HfCp(NMe2)3 adsorbed on fluorinated monoclinic HfO2(-111), with 18.3 F per nm², coverage 0.76 per nm², intact by r2SCAN+rVV10 (remark: the surface is metastable, as it has a lower form; a bond of the surface opens) → E_def(surface) 2.12 eV, distortion energy of the adsorbate, E_dist,ads 1.20 eV, adsorbate-slab interaction energy, excluding deformation energies -5.15 eV, nonlocal dispersion component of E_ads -0.53 eV
RuCp2 adsorbed on Si(111), with one H on each top Si atom, coverage 0.87 per nm², intact by r2SCAN+rVV10 → E_def(surface) 0.00 eV, distortion energy of the adsorbate, E_dist,ads 0.00 eV, adsorbate-slab interaction energy, excluding deformation energies -0.39 eV, nonlocal dispersion component of E_ads -0.34 eV
CoCp(CO)2 adsorbed on hydroxylated monoclinic ZrO2(-111), with 4.5 bridging OH per nm², intact molecule, surface coverage 0.75 nm^-2 by r2SCAN+rVV10 → E_def(surface) 0.10 eV, distortion energy of the adsorbate, E_dist,ads 0.02 eV, adsorbate-slab interaction energy, excluding deformation energies -1.07 eV, nonlocal dispersion component of E_ads -0.51 eV
AlMe2Cl adsorbed on α-cristobalite SiO2(101) with 4.9 Cl per nm², intact molecule, surface coverage 0.61 nm^-2 by r2SCAN+rVV10 (remark: at best metastable, as a reacted form is lower in r2SCAN+rVV10) → E_def(surface) 0.08 eV, distortion energy of the adsorbate, E_dist,ads 0.07 eV, adsorbate-slab interaction energy, excluding deformation energies -0.64 eV, nonlocal dispersion component of E_ads -0.28 eV
HCl adsorbed on hydroxylated bixbyite In2O3(111), with 3.4 bridging OH per nm², coverage 0.56 per nm², intact by r2SCAN+rVV10 (remark: at best metastable, as a reacted form is lower in r2SCAN+rVV10) → E_def(surface) 0.01 eV, distortion energy of the adsorbate, E_dist,ads 0.00 eV, adsorbate-slab interaction energy, excluding deformation energies -0.27 eV, nonlocal dispersion component of E_ads -0.11 eV, ΔZPE_ads 0.04 eV, highest normal-mode wavenumber of the adsorbate in the harmonic approximation 2908 cm-1
dicobalt hexacarbonyl tert-butylacetylene adsorbed on fluorinated β-Ga2O3(010), with 2.9 terminal F and 8.7 bridging F per nm², intact molecule, surface coverage 0.73 nm^-2 by r2SCAN+rVV10 (remark: the surface is metastable, as it has a lower form) → E_def(surface) 0.30 eV, distortion energy of the adsorbate, E_dist,ads 0.19 eV, adsorbate-slab interaction energy, excluding deformation energies -2.00 eV, nonlocal dispersion component of E_ads -0.78 eV
BCl3 adsorbed on bare In0.5Ga0.5As(110), coverage 0.69 per nm², intact by r2SCAN+rVV10 (remark: the alloy is an ordered stand-in) → E_def(surface) 0.43 eV, distortion energy of the adsorbate, E_dist,ads 1.79 eV, adsorbate-slab interaction energy, excluding deformation energies -3.44 eV, nonlocal dispersion component of E_ads -0.35 eV, ΔZPE_ads 0.00 eV, highest normal-mode wavenumber of the adsorbate in the harmonic approximation 736 cm-1
CF4 on H-covered Ru(0001) (θ_H = 1 ML, fcc hollows), intact molecule, surface coverage 0.99 nm^-2 by r2SCAN+rVV10 → E_def(surface) 0.00 eV, distortion energy of the adsorbate, E_dist,ads 0.00 eV, adsorbate-slab interaction energy, excluding deformation energies -0.22 eV, nonlocal dispersion component of E_ads -0.18 eV, ΔZPE_ads 0.01 eV, highest normal-mode wavenumber of the adsorbate in the harmonic approximation 1242 cm-1